Calculated properties

| Formula | Symmetry | Case | Method | Ionization energy [eV] |
|---|---|---|---|---|
| trigonal Ca₂SrO₃ (10-10) | P-3m1 | d_slab = 12.0 Å | HLE17 | 3.6 |
| monoclinic Al₂In₂PSb₃ (0 1 0) | Cm | d_slab = 10.9 Å | PBEsol | 4.9 |
| monoclinic YHOSe (0 1 0) | P2₁/m | d_slab = 9.9 Å | r2SCAN | 5.0 |
| monoclinic ordered Ge₀.₅Si₀.₅O₂ (0 0 1) | P2₁/c | d_slab = 7.0 Å | AM05 | 6.9 |
| rhombohedral GaNiO₃ (1 0 0) | R-3 | d_slab = 8.2 Å | HSE03 | 8.5 |
| MgCd3HgTe5 | Cm | (010) surface, 4.6 Å film | r2SCAN | 5.6 |
| MoSTe | - | W_Mo (8-fold site) in a sheet, 1 of 12 replaced | HISS | 5.7 |
| ZnTiO3 | Cmc21 | (010) surface, 20.5 Å film | PBEsol | 6.4 |
| NaCl-type sodium hydride (0 0 1) | - | d_slab = 7.2 Å | PBEsol | 4.1 |
| monoclinic K₂S₂O₅ (0 1 0) | P2₁/m | d_slab = 9.2 Å | HSE06 | 6.4 |
| monoclinic ordered In₀.₈Al₀.₂N (0 1 0) | Cm | d_slab = 5.1 Å | PBEsol | 5.1 |
| ScCuSSe | C2/m | (001) surface, 11.7 Å film | PBEsol | 4.8 |